DFT results

crystal & method & remark & reaction energy (each species adsorbed separately) [eV] \\
\hline
dissociation of adsorbed NHNH into 2 adsorbed NH on Ru(10$\bar{1}$1) & optB88-vdW//rev-vdW-DF2 & not checked against measurements & -1.75 \\